formula  symmetry  functional  remark  bulk modulus B [GPa]
TaPt  Cmcm  PET-MAD-S 1.6 (machine-learned potential)  -  250
MgCd2S2Te  Cm  DFT-PBEsol  -  52
Fe₂Ni₅  C2/c, #15  DFT-PBEsol  -  219
Sc₃GeS₂  Immm, #71  DFT-PBEsol  -  97
ZrMnZn₃Cu  R3m, #160  DFT (LDA)  -  148
SrAg₅Se₄  Immm, #71  DFT-PBEsol  -  61
Au₆CuAl₂  Fmmm, #69  EAM (force field)  doubtful: it relaxed to a cell whose proportions differ from the given one's by over 8%  138
Co₃PdZr₂Si₄  C222, #21  PET-OMat-S (machine-learned potential)  -  169
BaCaPdAg  C2  DFT-PBEsol  -  37
Fe₃InSnPb  Amm2, #38  DFT-PBEsol  -  99
Pd₄S  P-42₁c, #114  DFT-PBEsol  -  180
La₈Sb₄AsS₃  C2/m, #12  DFT-r2SCAN  -  64
Ag2HgSnS2Se2  Fmm2  SevenNet-0 (machine-learned potential)  -  43
AuCu₈  I4/mmm, #139  EAM (force field)  -  179
RbLiBr₂  Immm, #71  DFT-PBEsol  -  17
Ni₃AgCu₄  Pmm2, #25  DFT-r2SCAN  -  169
SrNiCuSi  P-6m2  DFT-PBEsol  -  78
Cu₂CoBr₄  I-42m, #121  DFT-PBEsol  -  25
CoPdNi₄  P4mm, #99  DFT-r2SCAN  -  209
Sc₅Zn₄Al  P4/mmm, #123  PET-OMat-S (machine-learned potential)  -  74
Y₂IrNiAl  Imm2, #44  SevenNet-l3i5 (machine-learned potential)  -  100
PdNi₇  P4/mmm, #123  DFT-PBEsol  -  225
Ta₃NbC₄  R-3m, #166  DFT-PBEsol  -  339
Co₆Fe₃Al₂In  Immm, #71  DFT-r2SCAN  -  185